Computed values

PtAgKF6 in P312 / PBEsol / cell volume per atom: 17.6 Å³ per atom